Simulation summary

amorphous In-Ga oxide (In:Ga = 3:1), O atom (bonded to 1 In and 2 Ga; 2.64 Å from the defect) at interstitial H (charge -1; as H on metal; nearest metals In at 1.8 Å, Ga at 2.1 Å, In at 2.7 Å, In at 2.9 Å and In at 3.3 Å)
functional: HSE06 on r2SCAN geometries
remark: such values missed their lab check; a learned potential made the glass; usually not the lowest form at this charge
¹⁷O quadrupole coupling C_Q (eQV_zz/h): 6.15 MHz

hydroxylated m-ZrO₂(1̄11) at a bridging OH coverage of 4.5 nm⁻², surface Zr atom (bonded to 6 O and H; 1.3 Å below the adsorbate-free surface's top heavy atom) beside the adsorbed product of the step O-H* + SiH2Cl2 → O-SiH2Cl* + HCl, coverage 0.75 per nm²
functional: r2SCAN+rVV10
remark: the product may have lower forms
distance from Zr to its nearest bonded O neighbour: 2.03 Å
distance from Zr to its farthest bonded O neighbor: 2.27 Å
Zr–H bond length: 2.04 Å

amorphous ternary oxide containing gallium and zinc in a mole ratio of 1 to 1, Zn atom (bonded to 3 O and 1 H; to 4 O without the defect; 1.77 Å from the defect) at an O vacancy holding two H (charge 0; as two H on metals; the missing O was bonded to 1 Ga and 2 Zn; nearest metals Ga at 1.8 Å, Zn at 2.0 Å, Zn at 2.1 Å, Zn at 2.8 Å and Zn at 3.7 Å)
functional: DFT (r2SCAN)
remark: not checked against measurements; a learned potential made the glass; with the core hole its sign may differ
ΔEB(Zn 1s, initial state) with respect to the pristine-film Zn average: 0.34 eV
Zn 1s binding energy shift in the initial-state approximation, relative to the same atom without the defect: 0.91 eV

2H⁺/2e⁻ reduction of [As(C₆H₄O₂)(OH)₄]⁻ to [AsO(C₆H₄O₂)]⁻ and 3 H₂O in water, ligand, in any protonation state: catecholate
functional: r2SCAN-D4/SMD//B3LYP-D4 with no outer waters
remark: the same calculation in ωB97M-V/SMD missed its lab check; the method's mean absolute error on like measurements is 0.26 V
standard reduction potential E° versus the standard hydrogen electrode: 0.34 V